Computed values

PbCs2As2S6 [P-3m1] | r2SCAN+rVV10 | electric field gradient Vzz at As: -20.6 ×10²¹ V/m² | quadrupole asymmetry parameter for arsenic: 0.00 | abs(CQ) for As: 155 MHz | frequency of the uppermost As NQR line: 77.4 MHz | electric field gradient Vzz at S: -16.0 ×10²¹ V/m² | quadrupole asymmetry parameter for sulfur: 0.87